## ZrTa5Mo6 (C2/m, monoclinic), V_Ta⁰ center (site 3 of 3), 24-atom cell
optB88-vdW results
average DOS within approximately ±0.4 eV of the Fermi level: 0.997 states/eV per atom

## RuPd3SiGe3 (Pm, monoclinic)
revTPSS results
average DOS within approximately ±0.4 eV of the Fermi level: 0.317 states/eV per atom

## full-Heusler MnCo2Si, Ge_Mn center, 1 in 8
HSE12s results
average DOS within approximately ±0.4 eV of the Fermi level: 0.479 states/eV per atom
spin polarisation near the Fermi level: -49.67 %
total spin magnetic moment of the cell: 45.81 μ_B
largest atomic spin magnetic moment: 3.784 μ_B

## Mg5ZnIn2 (C2/m, monoclinic)
GGA-PBEsol results
average DOS within approximately ±0.4 eV of the Fermi level: 0.381 states/eV per atom